DFT results

We ran derived from diffusion Monte Carlo on cohesion (with LDA's fixed nodes) and from the RPA on formation and cohesion (on r²SCAN's orbitals) on Ca(N<sub>3</sub>)<sub>2</sub> (Fddd) and found that its shortfall of the RPA's cohesive energy is 0.12 eV per atom.

We ran DFT (r2SCAN) on the (20-1) Na<sub>2</sub>MnTiS<sub>4</sub> surface (P2/m) and found that its work function is 3.57 eV.

When L21 ScPd<sub>2</sub>Al (treated as non-magnetic) is calculated with DFT (r2SCAN), the bulk modulus is 143 GPa.

When Ba3Cr2MoO9 (P63/mmc) is calculated with PBEsol+DMFT at 600 K, paramagnetic, the largest instantaneous local moment along one axis by DMFT is 3.03 μB, the paramagnet's largest lasting local moment along one axis by DMFT is 2.85 μB and the gap of the paramagnet by DMFT is 1.62 eV.

When Li<sub>5</sub>Ni<sub>2</sub>Fe<sub>5</sub>O<sub>12</sub> (C2) is calculated with r²SCAN+U, the magnetic moment is 0.00 μB/atom.

We ran DFT (r2SCAN) on the (001) Zr<sub>3</sub>Co surface (Cmcm) and found that its surface energy is 1.83 J/m2.

We ran DFT (PBEsol) on FeB-type HfSi and found that its formation energy is -0.90 eV/atom. In experiments on HfSi (Pnma), the formation enthalpy is -34 kcal/mol (298 K, listed as formation energy).

When NbGe2 (P6222) is calculated with DFT (r2SCAN), the density is 8.15 g/cm³, the energy above competing phases is -35 meV/atom, the cohesive energy is 5.05 eV/atom and the states at Fermi level is 0.47 per eV per atom. Experiment gives NbGe2 (P6222) a density of 8.295 g/cm³ (CrSi2 type, X-ray density).